DFT results

| crystal | system | functional | remark | distance of closest approach (at 1000 eV) [Å] | distance of closest approach (at 3000 eV) [Å] |
|---|---|---|---|---|---|
| Se + Kr system (two neutral atoms in free space) | head-on impact, CM-frame energies, lowest electronic state obtained | scalar-relativistic Hartree-Fock | not checked against measurements | 0.617 | 0.4315 |